{"formula": "amorphous InGaZnO4 of low density (5.24 g/cm³)", "case": "O atom (bonded to 1 In and 2 Ga; 3.22 Å from the defect) at an O vacancy (charge 0; the missing O was bonded to 1 Ga and 3 Zn; nearest metals Ga at 1.6 Å, Zn at 1.7 Å, Zn at 2.5 Å, Zn at 2.6 Å and Zn at 3.7 Å)", "xc": "r²SCAN", "remark": "such values missed their lab check; a learned potential made the glass", "electric quadrupole coupling constant C_Q of the O-17 nucleus [MHz]": 5.24, "asymmetry parameter of the nuclear quadrupole interaction": 0.40}